## Mn2RhO6 [C2/m]
r2SCAN+U results
ρ: 5.62 g/cc
energy relative to the most stable decomposition products: 35 meV atom⁻¹
total density of states (TDOS) at EF: 0.11 per eV per atom

## ThCr2Si2-type BaPd2As2
GGA-PBE results
ρ: 7.65 g/cc
energy relative to the most stable decomposition products: 24 meV atom⁻¹
cohesive energy (E_coh): 3.81 eV atom⁻¹
total density of states (TDOS) at EF: 0.44 per eV per atom

## LaCo2PtAl5 [I4mm]
r²SCAN results
ρ: 6.67 g/cc
energy relative to the most stable decomposition products: 67 meV atom⁻¹
cohesive energy (E_coh): 4.80 eV atom⁻¹
total density of states (TDOS) at EF: 0.35 per eV per atom

## YFeCoH6 [R3m]
r²SCAN results
ρ: 4.88 g/cc
energy relative to the most stable decomposition products: 123 meV atom⁻¹
cohesive energy (E_coh): 3.31 eV atom⁻¹